| Formula | Space group | Functional | Theoretical minimum direct band gap [eV] |
|---|---|---|---|
| orthorhombic ordered Sc0.5Al0.5N | Pmc2_1 | DFT-HSE06 | 4.27 |